Computed values

isolated W adatom on one Ru layer pseudomorphic with Cu(111) by r2SCAN+rVV10 (remark: this method missed its lab check on metal adatoms; the adatom is metastable, as it's lower once it enters or rearranges the surface; the adatom is partly embedded, or the surface buckles under it; the slab's magnetism may be an artefact; the added element's arrangement is assumed) -> adsorption energy from the free atom (negative if bound) -8.137 eV
a single Ag adatom on Rh(111) under 3% of biaxial tension by PBEsol (remark: the same calculation in r2SCAN+rVV10 missed its lab check on metal adatoms) -> adsorption energy from the free atom (negative if bound) -2.824 eV